First-principles data

formula; space group; functional; result
La₂Zr₂O₅Se₂; No. 139; r2SCAN; "vib. free energy (50 K) 49 meV/atom; vib. free energy (100 K) 46 meV/atom; vib. free energy (200 K) 33 meV/atom; vib. free energy (298 K) 10 meV/atom; vib. free energy (600 K) -99 meV/atom; vib. free energy (1000 K) -300 meV/atom"
LiSr₂ReN₄; No. 11; r2SCAN; "√⟨u_a²⟩ of Li at 298 K 0.108 angstrom; RMS atomic displacement (Li, b axis, 298 K) 0.095 angstrom; rms vibrational amplitude of lithium in the c direction at 298 K 0.145 angstrom; √⟨u_a²⟩ of Sr at 298 K 0.080 angstrom; RMS atomic displacement (Sr, b axis, 298 K) 0.104 angstrom; rms vibrational amplitude of strontium in the c direction at 298 K 0.076 angstrom"